Calculated properties

Q: What does r²SCAN give for diffusion of the pair of substitutional S and a vacancy on Al sites along the Σ5 (310)[001] symmetric tilt grain boundary in CsCl-type RuAl (remark: not checked against measurements; the defect's lowest form includes an antisite, and might come apart; not relaxed in its magnetic state)?
A: The segregation energy from the same defect in bulk RuAl (negative if bound) is -2.14 eV.

Task: estimate the r2SCAN+rVV10 on rev-vdW-DF2 geometries result for an ordered monolayer of the alcohol C18H38O (R-OH → RO* + ½ H2, R = octadecyl) on clean Ir(111) (surface density 3.93 molecules per nm², 1 in each cell) (remark: this kind of calculation missed its lab check; such changes were mostly too negative).
Answer: change in work function on coating -1.22 eV

Q: What does harmonic transition-state theory on optB88-vdW//rev-vdW-DF2 give for the reaction NiCp(NO)* → Ni(cyclo[CCHCHCHCH])(NO)* + H* on Ni/Si-terminated NiSi(111) precovered with 1.9 (Cp) per nm² (periodic surface cell of 1.54 square nanometres) (remark: the same calculation in rev-vdW-DF2 missed its lab check on clean surfaces' barriers; may be too fast, as any rise to the separated fragments isn't counted)?
A: The log10 of the forward rate constant in s⁻¹ (200 °C) is -1.2, the log10 of the forward rate constant in s⁻¹ (300 °C) is 1.2, the log10 of the forward rate constant in s⁻¹ (400 °C) is 2.9 and the log10 of the reaction probability per collision from the gas (300 °C, if the layer doesn't block it) is 0.0.

Task: estimate the r²SCAN result for monolayer TiOF2 (NbOI2 type) (without the polar distortion, lattice held at that of the polar form) (remark: not checked against measurements; the polar form is unstable).
Answer: energy relative to the polar form 234.02 meV per 8-atom cell

Q: What does HSE06 on r2SCAN geometries give for an O atom (neighbours Ga at 1.86 Å (which has 3 O), Ga at 1.87 Å (4 O), In at 2.18 Å (5 O); 2.92 Å from the defect) at an O vacancy with one H 2.3 Å away (charge 0; as H on metal; the missing O was bonded to 2 Ga and 1 Zn; the metals nearest to the vacant site are Ga at 1.6 Å, Zn at 2.6 Å, Ga at 2.9 Å, Zn at 3.4 Å and Ga at 3.4 Å) in a-In–Ga–Zn–O with cation ratio In:Ga:Zn = 2:3:1 (remark: a learned potential made the glass; this form is never the stable one in HSE06)?
A: The net s spin on the atom (in its PAW sphere) is 0.010 electrons and the net p spin on the atom (in its PAW sphere) is 0.051 electrons.

Task: estimate the r2SCAN on r2SCAN+rVV10 geometries result for a surface Al atom (bonded to 6 Al, and to N of the adsorbate; 0.7 Å above the adsorbate-free surface's top heavy atom) beside intact adsorbed SiMe2(NMe2)2 on clean Al(111) (adsorbate coverage of 0.91 per nm²).
Answer: Bader charge of Al (ground state) 0.52 e and Bader charge of Al (with the core hole, counting its charge) -0.52 e

Task: estimate the HSE06 on r2SCAN+rVV10 geometries result for wurtzite GaN alloyed with Zn and Zr at 16.7% and 16.7% of the cation sites, respectively (biaxially strained (0%) (0001) film, single Ga32Zn8Zr8N48 SQS, coherent polarization reversal through the layered hexagonal phase) (remark: not checked against measurements).
Answer: switching barrier 365.9 meV per formula unit

Q: What does PBEsol on HSE06 geometries give for the complex formed by Ta on the Zr site and Ga on the Zr site in monoclinic ZrO2 (charge +1, spin 1/2, about C1 symmetry, nucleus: Zr with 7 O at 2.04 to 2.30 Å, 2.3 Å from the atom with the most spin) (remark: a lower, rearranged state exists; the isotropic part lacks core polarization)?
A: The axial ⁹¹Zr hyperfine coupling b (A∥ = a + 2b) is 0.39 MHz.

Task: estimate the HSE06-D3(BJ)//r2SCAN+rVV10 result for the reaction NH2* → NH* + H* (decomposition of an adsorbed fragment; the group's H moves to a surface N atom that is three or more bonds from its site, and its N atom bonds to a surface In atom that is two bonds from its site) at two bonded surface atoms (In-NH2 and N-H) on otherwise clean InN(11-20) (1.40 nm² cell) (remark: not checked against measurements; its electronic state is in doubt).
Answer: reaction energy (to the product, at the best site found) 0.88 eV

Q: What does PBEsol on HSE06 geometries give for an O dangling bond (backed by one Si) (charge -1; 5.4 Å into the amorphous SiO2 from the interface; nearest its centre are O at 0.0 Å, Si at 1.5 Å and O at 2.7 Å) in a stack of SiO2/Si(001) (biaxial strain: 1.5%, compressive) (remark: atoms' shifts narrowly missed their lab check; one small model of the interface)?
A: The initial-state O 1s binding-energy shift caused by the defect (one atom 0.0 Å from the defect's centre) is -4.11 eV, the initial-state Si 2p binding-energy shift caused by the defect (one atom 1.5 Å from the defect's centre) is -2.52 eV, the initial-state O 1s binding-energy shift caused by the defect (mean over 2 atoms 2.7 Å from the defect's centre, the lower in value of 2 sorts there) is -1.47 eV, the initial-state O 1s binding-energy shift caused by the defect (one atom 2.7 Å from the defect's centre, the higher in value of 2 sorts there) is -1.37 eV, the initial-state O 1s binding-energy shift caused by the defect (one atom 3.1 Å from the defect's centre) is -1.17 eV and the initial-state O 1s binding-energy shift caused by the defect (one atom 3.2 Å from the defect's centre, the lower in value of 2 sorts there) is -0.99 eV.

Q: What does r²SCAN give for an O atom (bonded to 4 Zn; 3.39 Å from the defect) at an O vacancy holding one H (charge -1; as H on metal; the missing O was bonded to 1 In, 1 Ga and 2 Zn; nearest metals Ga at 1.5 Å, Zn at 1.9 Å, In at 2.0 Å, Zn at 2.7 Å and Zn at 2.8 Å) in amorphous In-Ga-Zn oxide (In:Ga:Zn = 5:1:6) (remark: not checked against measurements; a learned potential made the glass; it may ionize in a larger cell; metals trap two of the electrons, and in HSE06 such forms are almost never as stable as charge +1; without the cell's charged background, about 0.2 eV higher per unit of positive charge; with the core hole its sign may differ)?
A: The initial-state O 1s binding-energy shift (relative to its element's mean in the defect-free film) is -0.28 eV and the initial-state O 1s binding-energy shift (relative to the same atom without the defect) is 0.06 eV.

Task: estimate the G0W0@ωB97X-D3(BJ)//ωB97X-D3(BJ) result for gaseous AlF (name: aluminium monofluoride) (remark: not checked against measurements).
Answer: binding energy of occupied level 2 (counted from the highest, with levels of like energy grouped) 14.7 eV, binding energy of occupied level 3 (counted from the highest, with levels of like energy grouped) 16.3 eV and binding energy of occupied level 4 (counted from the highest, with levels of like energy grouped) 35.7 eV